Relaxed structures from a DFT study of Nb on Hf's site in a stack of monoclinic HfO2(010) between TiN(001) electrodes with 7.5 more O per nm²

They can include metastable forms and reference structures, such as a clean host or a free molecule. Learned potentials proposed many of the starting structures, and made any amorphous part.

A periodic cell (Hf55N60NbO128Ti60), relaxed in r2SCAN:
304
Lattice="10.59 0 0 3.6134 10.0883 0 0.1705 -0.6816 30.7804" pbc="T T T"
Ti 1.576 4.238 0.036
Ti 3.885 5.969 0.05
Ti 12.751 8.483 0.046
Ti 3.287 1.717 0.168
N 10.089 4.831 0.219
N 5.951 5.48 0.247
N 8.289 7.231 0.16
N 9.578 0.371 0.342
N 1.22 2.162 0.324
N 7.572 3.091 0.339
N 3.587 3.851 0.303
N 12.432 6.372 0.268
N 4.259 7.975 0.345
N 10.705 8.885 0.261
N 5.302 1.423 0.359
N 6.578 9.698 0.352
Ti 10.02 4.717 2.139
Ti 8.317 7.221 2.103
Ti 7.69 3.01 2.242
Ti 9.451 0.491 2.299
N 7.389 0.909 2.261
Ti 5.342 1.331 2.338
Ti 1.171 2.173 2.323
N 12.092 4.276 2.279
N 8.015 5.14 2.302
Ti 5.976 5.535 2.286
N 3.898 5.945 2.314
Ti 12.406 6.373 2.321
N 12.741 8.464 2.329
Ti 10.656 8.901 2.264
Ti 6.595 9.678 2.333
N 0.924 0.044 2.369
N 3.263 1.742 2.355
N 9.735 2.609 2.395
N 5.633 3.441 2.394
Ti 3.611 3.855 2.371
N 10.348 6.798 2.386
N 6.293 7.608 2.391
Ti 4.242 8.037 2.371
N 8.635 9.295 2.369
Ti 12.072 4.285 4.438
Ti 0.899 0.067 4.491
N 9.435 0.488 4.462
Ti 7.383 0.905 4.479
N 5.329 1.323 4.487
Ti 3.275 1.744 4.463
N 1.204 2.174 4.463
Ti 9.726 2.623 4.465
N 7.694 3.021 4.488
Ti 5.66 3.438 4.496
N 3.573 3.851 4.469
N 10.051 4.698 4.46
Ti 8.029 5.11 4.49
N 5.969 5.523 4.475
Ti 3.895 5.949 4.482
N 12.409 6.377 4.474
Ti 10.347 6.793 4.465
N 8.327 7.201 4.499
Ti 6.308 7.611 4.518
N 4.214 8.048 4.479
Ti 12.717 8.465 4.456
N 10.683 8.879 4.463
Ti 8.65 9.276 4.488
N 6.584 9.726 4.489
N 0.911 0.073 6.6
Ti 9.421 0.478 6.601
Ti 5.315 1.318 6.646
N 3.249 1.765 6.589
Ti 1.191 2.223 6.605
N 9.742 2.602 6.589
N 5.638 3.433 6.624
Ti 3.55 3.858 6.573
N 12.086 4.292 6.569
N 8.028 5.101 6.568
Ti 5.969 5.527 6.63
N 3.889 5.954 6.645
Ti 12.403 6.365 6.645
Ti 4.178 8.05 6.579
N 12.744 8.461 6.56
N 8.642 9.289 6.56
Ti 6.616 9.728 6.631
N 7.374 0.902 6.692
Ti 7.72 2.999 6.67
N 10.363 6.761 6.657
N 6.284 7.626 6.679
Ti 10.686 8.891 6.694
Ti 10.061 4.68 6.835
Ti 8.357 7.181 6.814
N 9.46 0.401 8.593
N 5.192 1.436 8.61
N 1.191 2.215 8.608
N 3.534 3.914 8.602
N 4.201 8.054 8.65
N 10.803 8.806 8.61
N 6.571 9.74 8.631
N 7.688 3.024 8.692
N 5.944 5.528 8.683
N 12.423 6.418 8.708
N 8.294 7.041 8.74
Ti 0.881 0.109 8.78
N 10.083 4.66 8.778
Ti 5.628 3.414 8.893
Ti 3.882 5.925 8.864
Ti 6.199 7.67 8.906
Ti 7.466 0.836 9.017
Ti 3.163 1.922 9.168
Ti 10.417 6.898 9.262
Ti 12.806 8.414 9.258
Ti 9.638 2.619 9.449
Ti 12.134 4.104 9.424
Ti 7.959 5.124 9.535
Ti 8.329 9.82 9.682
O 6.425 0.336 10.493
O 1.041 0.401 10.532
O 8.628 1.32 10.604
O 2.718 3.04 10.679
O 5.565 3.299 10.68
O 3.745 0.821 10.79
O 10.879 3.133 10.845
O 3.881 5.871 10.834
O 11.321 7.815 10.806
O 6.039 7.938 10.821
O 9.374 6.149 10.91
O 8.633 3.767 11.006
O 11.918 5.279 11.012
O 13.637 8.422 11.018
O 6.908 5.537 11.059
O 8.551 8.57 11.101
Nb 10.268 4.71 11.888
Hf 4.812 9.127 11.929
Hf 5.151 4.777 11.957
Hf 10.26 9.144 12.04
Hf 12.861 6.818 12.117
Hf 7.569 7.07 12.209
Hf 3.011 1.952 12.371
Hf 8.332 2.11 12.392
O 6.832 0.84 13.039
O 1.502 0.773 13.058
O 11.276 5.835 13.227
O 4.454 3.277 13.271
O 6.068 5.971 13.303
O 9.788 3.344 13.365
O 3.681 8.234 13.442
O 11.677 8.305 13.392
O 6.359 8.426 13.399
O 1.865 3.228 13.527
O 7.101 3.33 13.489
O 3.428 5.701 13.462
O 8.716 5.737 13.46
O 9.029 8.279 13.497
O 9.412 0.845 13.618
O 4.141 0.81 13.677
Hf 11.049 1.943 14.42
Hf 5.731 1.958 14.41
Hf 10.232 6.963 14.543
Hf 4.919 7.008 14.555
Hf 3.085 4.192 14.89
Hf 8.368 4.231 14.904
Hf 7.604 9.27 14.898
Hf 12.899 9.258 14.862
O 0.396 0.226 15.567
O 5.704 0.244 15.584
O 4.733 5.303 15.668
O 10.019 5.303 15.686
O 11.456 7.9 15.948
O 1.66 2.825 16.002
O 4.316 2.822 15.951
O 6.959 2.841 15.976
O 9.606 2.826 15.958
O 3.489 7.884 16.037
O 6.153 7.904 15.964
O 8.798 7.871 16.044
O 8.341 0.249 16.326
O 7.403 5.344 16.279
O 12.695 5.332 16.254
O 3.04 0.252 16.352
Hf 5.747 4.222 17.049
Hf 11.041 4.208 17.054
Hf 4.925 9.283 17.063
Hf 10.229 9.278 17.051
Hf 3.056 1.964 17.48
Hf 8.352 1.958 17.47
Hf 7.522 7.012 17.504
Hf 12.812 6.998 17.495
O 1.338 0.908 18.167
O 6.638 0.904 18.165
O 5.82 5.935 18.201
O 11.117 5.931 18.195
O 4.483 3.341 18.504
O 9.775 3.337 18.508
O 3.662 8.39 18.547
O 8.959 8.398 18.546
O 1.837 3.356 18.609
O 7.134 3.354 18.601
O 6.308 8.398 18.597
O 11.608 8.39 18.593
O 3.171 5.928 18.927
O 8.466 5.932 18.932
O 3.98 0.903 18.964
O 9.275 0.894 18.955
Hf 5.706 1.959 19.64
Hf 10.993 1.957 19.644
Hf 4.878 7.005 19.643
Hf 10.175 7.005 19.642
Hf 3.11 4.22 20.078
Hf 8.401 4.22 20.077
Hf 7.584 9.267 20.078
Hf 12.876 9.264 20.081
O 0.399 0.232 20.753
O 5.693 0.239 20.759
O 4.817 5.296 20.789
O 10.115 5.29 20.781
O 1.68 2.828 21.121
O 6.971 2.834 21.122
O 6.152 7.871 21.11
O 11.447 7.87 21.115
O 4.328 2.832 21.169
O 9.618 2.826 21.162
O 3.507 7.884 21.216
O 8.803 7.883 21.195
O 7.459 5.294 21.518
O 12.762 5.289 21.519
O 3.04 0.229 21.553
O 8.333 0.232 21.551
Hf 5.764 4.225 22.226
Hf 11.055 4.213 22.216
Hf 4.936 9.26 22.246
Hf 10.23 9.265 22.245
Hf 3.063 1.944 22.659
Hf 8.351 1.943 22.668
Hf 7.54 7.017 22.665
Hf 12.836 7 22.675
O 1.336 0.885 23.367
O 6.627 0.885 23.388
O 11.18 5.88 23.437
O 5.881 5.895 23.462
O 4.491 3.348 23.68
O 9.78 3.344 23.663
O 6.333 8.4 23.724
O 8.976 8.397 23.732
O 11.623 8.383 23.747
O 1.829 3.321 23.756
O 7.116 3.322 23.76
O 3.682 8.397 23.773
O 8.568 5.918 24.019
O 3.982 0.913 24.146
O 9.262 0.889 24.138
O 3.259 5.923 24.055
Hf 10.973 1.958 24.826
Hf 4.912 7.027 24.843
Hf 10.209 7 24.812
Hf 5.68 1.968 24.857
Hf 3.056 4.22 25.17
Hf 8.329 4.257 25.17
Hf 7.541 9.292 25.3
Hf 12.857 9.263 25.312
O 10.837 0.328 26.042
O 5.564 0.312 26.106
O 9.541 2.946 26.221
O 11.494 7.878 26.24
O 6.142 7.995 26.206
O 1.625 2.795 26.329
O 6.9 2.872 26.328
O 4.302 3.002 26.277
O 4.501 5.545 26.289
O 9.825 5.488 26.259
O 8.827 7.932 26.297
O 7.2 5.342 26.408
O 12.469 5.251 26.402
O 3.546 7.965 26.452
O 8.151 0.278 26.692
O 2.886 0.37 26.668
Hf 10.255 9.112 27.333
Hf 4.991 9.278 27.354
Hf 10.982 4.155 27.524
Hf 5.705 4.41 27.596
Hf 8.309 2.069 27.676
Hf 2.812 6.455 27.733
Hf 8.297 6.503 27.746
Hf 3.169 2.109 27.795
O 10.026 2.62 28.611
O 4.925 2.808 28.714
O 11.663 5.695 28.65
O 6.597 5.917 28.718
O 9.95 7.485 28.744
O 0.612 0.296 28.942
O 1.924 3.286 28.911
O 7.252 3.4 28.915
O 9.239 5.039 28.855
O 4.043 5.346 28.898
O 7.669 8.128 28.905
O 12.997 7.919 29.047
O 5.242 8.173 29.045
O 6.31 -0.164 29.117
O 3.302 0.747 29.199
O 8.519 0.792 29.24
Ti 10.233 1.392 30.039
Ti 10.576 6.123 30.142
Ti 8.879 8.604 30.221
Ti 6.418 7.07 30.254
Ti 8.191 4.338 30.428
Ti 5.76 2.825 30.468
Ti 4.805 9.276 30.559
Ti 7.469 0.292 30.701
